rock salt magnesium oxide, point defect As$_{Mg}$, charge-neutral, 1 unpaired spin
functional: HSE06 hybrid DFT
As self-force constant along the softest principal axis: 7.8 eV/Å²
middle eigenvalue of the on-site force-constant matrix of As: 7.8 eV/Å²
largest eigenvalue of the on-site force-constant matrix of As: 18.3 eV/Å²